Task: estimate the RPBE result for Mo substituting for Si at the Σ5 (310)[001] symmetric tilt grain boundary in fluorite NiSi2 (A = 0.92 nm² per solute) (remark: not checked against measurements; may depend strongly on the coverage; the fracture surfaces are metastable; the cut leaves faces that lie above the crystal's plain ones).
Answer: Rice-Wang change in the work of separation per solute atom (negative if embrittling) (solute at its most stable site on either fracture surface) 0.59 eV